When the reaction C10H23Si* + H2O → C10H24OSi + H* at a full inhibitor layer of (dimethylamino)dimethyl(octyl)silane (bound by SiMe2(nOct)(NMe2) + H* → SiC10H23* + C2H7N; 2.8 per nm²) on amorphous SiO2 with 4.1 OH per nm² (1.45 nm² cell, gas at 10 Pa) is calculated with transition-state theory on ωB97M-V//r²SCAN+rVV10 (remark: r2SCAN+rVV10 missed its lab check on layers' densities and losses; one patch of a glass that a learned potential made; the reference surface relaxed to a lower form; the slab has a lower form), the kB T² d ln k/dT for the reaction from the adsorbed state at 250 °C is 1.18 eV, the lg(k/s⁻¹) for the reaction starting from the adsorbed state, 250 °C is -1.5, the log10 of the backward rate constant (s⁻¹) at 250 °C is 1.6, the Ea for desorption of the gaseous product (Arrhenius, 250 °C) is 1.36 eV, the base-10 logarithm of the product desorption rate constant in s⁻¹ at 250 °C is 6.4 and the decadic logarithm of the reaction probability per incident molecule at 250 °C is -13.7.
We ran transition-state theory on optB88-vdW//r²SCAN+rVV10 on the reaction MoCl5 → MoCl4* + Cl* on CoSi2(111) terminating in a Si-Co-Si sandwich layer, without adsorbates (10 Pa gas pressure, 1.10 nm² cell) (remark: r2SCAN+rVV10 missed its lab check on sticking probabilities; a lower, reacted state exists) and found that its kB T² d ln k/dT for the reaction from the adsorbed state at 250 °C is 0.05 eV, its lg(k/s⁻¹) for the reaction starting from the adsorbed state, 250 °C is 12.0, its log10 of the backward rate constant (s⁻¹) at 250 °C is 9.9 and its log10 of the forward turnover frequency in s⁻¹ at 250 °C, neglecting the reverse reaction is 4.1.
We ran transition-state theory on rev-vdW-DF2//r²SCAN+rVV10 on the reaction Ru(chd)(CO)3 → Ru(CO)3* + chd* (Ru(chd)(CO)3 = tricarbonyl(1,3-cyclohexadiene)ruthenium) at a full inhibitor layer of acetylacetone (enol) (bound by Hacac → C5H7O2* + ½ H2; 2.7 per nm²) on bare copper(111) (10 Pa gas pressure, 1.48 nm² cell) (remark: not checked against measurements; from a constrained structure, not a true saddle; the inhibitors move aside, over an unknown barrier; with estimated vibrations) and found that its kB T² d ln k/dT for the reaction from the adsorbed state at 250 °C is 0.76 eV, its lg(k/s⁻¹) for the reaction starting from the adsorbed state, 250 °C is 6.7, its log10 of the backward rate constant (s⁻¹) at 250 °C is 2.9 and its log10 of the forward turnover frequency in s⁻¹ at 250 °C, neglecting the reverse reaction is -6.8.
We ran transition-state theory on r²SCAN+rVV10 on the reaction Ru(tmm)(CO)3 → C7H5O3Ru* + H* (by C-H scission, and then H2O leaves to the gas; Ru(tmm)(CO)3 = tricarbonyl(trimethylenemethane)ruthenium) at a full inhibitor layer of (dimethylamino)trimethylsilane (bound by SiMe3(NMe2) + H* → SiC3H9* + C2H7N; 2.8 per nm²) on wurtzite CoO(0001) with 5.7 bridging OH per nm² (a model of cobalt's native oxide) (1.40 nm² cell, gas at 10 Pa) (remark: not checked against measurements; an unconfirmed saddle; with estimated vibrations) and found that its kB T² d ln k/dT for the reaction from the adsorbed state at 250 °C is 2.87 eV, its log10 of the first-order pre-exponential factor for reaction of the adsorbed species in s⁻¹ at 250 °C is 12.9, its lg(k/s⁻¹) for the reaction starting from the adsorbed state, 250 °C is -14.7, its log10 of the backward rate constant (s⁻¹) at 250 °C is 10.7 and its decadic logarithm of the reaction probability per incident molecule at 250 °C is -34.3.
We ran transition-state theory on r²SCAN+rVV10 on the reaction Ru(EtCp)2 → C14H17Ru* + H* (by C-H scission, on the surface's metal atoms; Ru(EtCp)2 = bis(ethylcyclopentadienyl)ruthenium) at a full inhibitor layer of butanethiol (bound by BuSH → C4H9S* + ½ H2; 5.0 per nm²), less one molecule per cell, on Mo(110) with a (2×1) array of threefold-coordinated O adatoms at a coverage of 0.5 ML (10 Pa gas pressure, 1.82 nm² cell) (remark: not checked against measurements; an unconfirmed saddle; the reference layer relaxed to a lower form; with estimated vibrations) and found that its kB T² d ln k/dT for the reaction from the adsorbed state at 250 °C is 2.07 eV, its log10 of the first-order pre-exponential factor for reaction of the adsorbed species in s⁻¹ at 250 °C is 13.5, its lg(k/s⁻¹) for the reaction starting from the adsorbed state, 250 °C is -6.4 and its decadic logarithm of the reaction probability per incident molecule at 250 °C is -19.9.
We ran transition-state theory on r²SCAN+rVV10 on the reaction Hf(NMe2)4 → C8H23HfN4* + H* (by C-H scission; Hf(NMe2)4 = tetrakis(dimethylamido)hafnium) at a full inhibitor layer of tris(dimethylamino)(methyl)silane (bound by SiMe(NMe2)3 → SiC5H15N2* + C2H6N*; 1.3 per nm²), less one molecule per cell, on bare tungsten(110) (10 Pa gas pressure, 1.48 nm² cell) (remark: not checked against measurements; with estimated vibrations) and found that its kB T² d ln k/dT for the reaction from the adsorbed state at 250 °C is 0.36 eV, its log10 of the first-order pre-exponential factor for reaction of the adsorbed species in s⁻¹ at 250 °C is 13.1, its lg(k/s⁻¹) for the reaction starting from the adsorbed state, 250 °C is 9.6, its log10 of the backward rate constant (s⁻¹) at 250 °C is 3.1 and its decadic logarithm of the reaction probability per incident molecule at 250 °C is 0.0.
When the reaction [C2H5O]* + HfCl4 → Cl* + [C2H5O]HfCl3 at a full inhibitor layer of ethanol (bound by EtOH → C2H5O* + ½ H2; 5.4 per nm²), less one molecule per cell, on bare cobalt(0001) (10 Pa gas pressure, 1.47 nm² cell) is calculated with transition-state theory on r²SCAN+rVV10 (remark: not checked against measurements; from a constrained structure, not a true saddle; the reference layer relaxed to a lower form; the top may be a constrained point on the way into the layer; with estimated vibrations), the kB T² d ln k/dT for the reaction from the adsorbed state at 250 °C is 0.29 eV, the log10 of the first-order pre-exponential factor for reaction of the adsorbed species in s⁻¹ at 250 °C is 12.4, the lg(k/s⁻¹) for the reaction starting from the adsorbed state, 250 °C is 9.7 and the decadic logarithm of the reaction probability per incident molecule at 250 °C is -4.4.
When the reaction O-H* + HfCl4 → O-HfCl3* + HCl at a full inhibitor layer of trimethoxy(propyl)silane (bound by Si(nPr)(OMe)3 + H* → SiC5H13O2* + CH4O; 2.0 per nm²), less one molecule per cell, on amorphous WO3 with an OH density of 4.1 nm⁻², as a model of native W oxide (10 Pa gas pressure, 1.46 nm² cell) is calculated with transition-state theory on rev-vdW-DF2//r²SCAN+rVV10 (remark: not checked against measurements; an unconfirmed saddle; one patch of a glass that a learned potential made; with estimated vibrations), the kB T² d ln k/dT for the reaction from the adsorbed state at 250 °C is 1.28 eV, the lg(k/s⁻¹) for the reaction starting from the adsorbed state, 250 °C is 0.8 and the decadic logarithm of the reaction probability per incident molecule at 250 °C is -4.5.
We ran transition-state theory on optB88-vdW//r²SCAN+rVV10 on the reaction Ru(acac)2* + H2 → RuH(acac)* + Hacac on amorphous Si3N4 with 4.3 NH2 and 4.3 NH per nm², carrying the product of N-H* + Ru(acac)3 → N-Ru(acac)2* + Hacac (2.33 nm² cell, gas at 10 Pa) (remark: not checked against measurements; a higher saddle may lie on the way; an approximate top, which may be no true saddle; its edge-sharing tetrahedra may be unusually reactive; one patch of a glass that a learned potential made; the slab has a lower form) and found that its kB T² d ln k/dT for the reaction from the adsorbed state at 250 °C is 1.23 eV, its lg(k/s⁻¹) for the reaction starting from the adsorbed state, 250 °C is -1.7, its log10 of the backward rate constant (s⁻¹) at 250 °C is 9.3 and its decadic logarithm of the reaction probability per incident molecule at 250 °C is -17.0.
When the reaction MoCl5 → MoCl4* + Cl* at a full inhibitor layer of octylphosphonic acid (bound by OctPO3H2 → PC8H18O3* + ½ H2; 5.0 per nm²), less one molecule per cell, on pristine TiN(100) (10 Pa gas pressure, 1.78 nm² cell) is calculated with transition-state theory on optB88-vdW//r²SCAN+rVV10 (remark: not checked against measurements; an unconfirmed saddle; each molecule is taken to wait as the bound ion; the adsorbed precursor is ionized, so this holds only at about one per cell; with estimated vibrations), the kB T² d ln k/dT for the reaction from the adsorbed state at 400 °C is 0.57 eV, the lg(k/s⁻¹) for the reaction starting from the adsorbed state, 400 °C is 6.5 and the log10 of the forward turnover frequency in s⁻¹ at 400 °C, neglecting the reverse reaction is 4.0.
We ran transition-state theory on optB88-vdW//r²SCAN+rVV10 on the reaction C5H7O2* + H2O → Hacac + OH* at a full inhibitor layer of acetylacetone (enol) (bound by Hacac + OH* → C5H7O2* + H2O; 3.6 per nm²) on amorphous Al2O3 with 7.2 OH per 100 Å² of surface (10 Pa gas pressure, 1.11 nm² cell) (remark: r2SCAN+rVV10 missed its lab check on layers' densities and losses; one patch of a glass that a learned potential made; the slab has a lower form; the top comes before the co-reactant splits) and found that its kB T² d ln k/dT for the reaction from the adsorbed state at 250 °C is 1.32 eV, its lg(k/s⁻¹) for the reaction starting from the adsorbed state, 250 °C is 0.7, its log10 of the backward rate constant (s⁻¹) at 250 °C is 12.3 and its decadic logarithm of the reaction probability per incident molecule at 250 °C is -8.0.
We ran transition-state theory on ωB97M-V//r²SCAN+rVV10 on the reaction O-H* + Hf(MeCp)2Me(OMe) → O-Hf(MeCp)2Me* + MeOH (Hf(MeCp)2Me(OMe) = methoxo(methyl)bis(methylcyclopentadienyl)hafnium) on a-Si2N2O with mixed termination (1.7 NH2 + 3.4 OH + 3.4 NH per nm²) (10 Pa gas pressure, 1.18 nm² cell) (remark: r2SCAN+rVV10 missed its lab check on sticking probabilities; its edge-sharing tetrahedra may be unusually reactive; one patch of a glass that a learned potential made; the slab has a lower form) and found that its kB T² d ln k/dT for the reaction from the adsorbed state at 250 °C is 0.63 eV, its lg(k/s⁻¹) for the reaction starting from the adsorbed state, 250 °C is 5.1, its log10 of the backward rate constant (s⁻¹) at 250 °C is 11.6 and its decadic logarithm of the reaction probability per incident molecule at 250 °C is -2.7.
When the reaction Hf(NMe2)4 → C8H23HfN4* + H* (by C-H scission; Hf(NMe2)4 = tetrakis(dimethylamido)hafnium) at a full inhibitor layer of benzenethiol (bound by PhSH → C6H5S* + ½ H2; 1.9 per nm²) on bare ruthenium(0001) (10 Pa gas pressure, 1.57 nm² cell) is calculated with transition-state theory on optB88-vdW//r²SCAN+rVV10 (remark: not checked against measurements; the inhibitors move aside, over an unknown barrier; with estimated vibrations), the kB T² d ln k/dT for the reaction from the adsorbed state at 250 °C is 0.55 eV, the lg(k/s⁻¹) for the reaction starting from the adsorbed state, 250 °C is 3.3, the log10 of the backward rate constant (s⁻¹) at 250 °C is 10.5 and the decadic logarithm of the reaction probability per incident molecule at 250 °C is -7.1.
When the reaction O-H* + Ru(tmm)(CO)3 → O-Ru(CO)3(tmm·H)* (Ru(tmm)(CO)3 = tricarbonyl(trimethylenemethane)ruthenium) at a full inhibitor layer of aniline (bound by aniline + OH* → C6H6N* + H2O; 2.7 per nm²), less one molecule per cell, on a-MoO3 with 4.1 OH/nm² (Mo native oxide model) (10 Pa gas pressure, 1.46 nm² cell) is calculated with transition-state theory on optB88-vdW//r²SCAN+rVV10 (remark: not checked against measurements; from a constrained structure, not a true saddle; one patch of a glass that a learned potential made; with estimated vibrations), the kB T² d ln k/dT for the reaction from the adsorbed state at 250 °C is 1.07 eV, the lg(k/s⁻¹) for the reaction starting from the adsorbed state, 250 °C is 2.8 and the log10 of the forward turnover frequency in s⁻¹ at 250 °C, neglecting the reverse reaction is 0.1.
We ran transition-state theory on rev-vdW-DF2//r²SCAN+rVV10 on the reaction [C4H9S]* + MoCl5 → Cl* + [C4H9S]MoCl4 at a full inhibitor layer of butanethiol (bound by BuSH → C4H9S* + ½ H2; 5.4 per nm²), less one molecule per cell, on bare platinum(111) (10 Pa gas pressure, 1.67 nm² cell) (remark: not checked against measurements; a lower path may exist; from a constrained structure, not a true saddle; the products lie above the transition state; the top may be a constrained point on the way into the layer; with estimated vibrations) and found that its kB T² d ln k/dT for the reaction from the adsorbed state at 400 °C is 0.51 eV, its lg(k/s⁻¹) for the reaction starting from the adsorbed state, 400 °C is 9.7 and its decadic logarithm of the reaction probability per incident molecule at 400 °C is -3.2.
We ran transition-state theory on r²SCAN+rVV10 on the reaction O-H* + GaMe3 → O-GaMe2* + CH4 (GaMe3 = trimethylgallium) at a full inhibitor layer of butanethiol (bound by BuSH + OH* → C4H9S* + H2O; 3.3 per nm²) on amorphous HfO2 with 6.7 OH per nm² (1.19 nm² cell, gas at 10 Pa) (remark: not checked against measurements; one patch of a glass that a learned potential made; with estimated vibrations) and found that its kB T² d ln k/dT for the reaction from the adsorbed state at 250 °C is 1.06 eV, its log10 of the first-order pre-exponential factor for reaction of the adsorbed species in s⁻¹ at 250 °C is 13.1, its lg(k/s⁻¹) for the reaction starting from the adsorbed state, 250 °C is 2.9, its log10 of the backward rate constant (s⁻¹) at 250 °C is -0.5, its Ea for desorption of the gaseous product (Arrhenius, 250 °C) is 0.13 eV and its log₁₀ of the Arrhenius prefactor for desorption of the gaseous reaction product, in s⁻¹, at 250 °C is 12.6.